DFT results

With r2SCAN on HSE06 geometries, we obtain for a tungsten dopant on a germanium site (W_Ge) in rutile GeO2 (charge +1, spin 1/2, about D2h symmetry, nucleus: W with 6 O at 1.92 to 1.94 Å, part of the defect and with the most spin) (remark: transition-metal guests' couplings missed their lab check; the orbital term is left out, and may be large; the isotropic part lacks core polarization; in a test radical the isotropic part was over 25% off the all-electron value) a b(¹⁸³W) (hyperfine tensor with A∥ = a + 2b) of -28.9 MHz.
Calculations on a tungsten dopant on a gallium site (W_Ga) in Ga1 In1 O4 Zn1 (space group P2/m) (Ga and Zn ordered in rows, charge +1, spin 1, about Cs symmetry, nucleus: W with 5 O at 1.88 to 2.14 Å, part of the defect and with the most spin) with DD-PBE0 on HSE06 geometries (remark: transition-metal guests' couplings missed their lab check; the orbital term is left out, and may be large; the isotropic part lacks core polarization) yield a b(¹⁸³W) (hyperfine tensor with A∥ = a + 2b) of 16.2 MHz.
Calculations on the complex formed by interstitial hydrogen and a tungsten dopant on a hafnium site (H_i–W_Hf) in monoclinic HfO2 (space group P21/c) (charge -1, spin 1, about C1 symmetry, nucleus: W with 1 H at 1.64 Å and 7 O at 2.01 to 2.67 Å, part of the defect and with the most spin) with DD-PBE0 on HSE06 geometries (remark: transition-metal guests' couplings missed their lab check; the orbital term is left out, and may be large; the isotropic part lacks core polarization) yield a b(¹⁸³W) (hyperfine tensor with A∥ = a + 2b) of 12.3 MHz.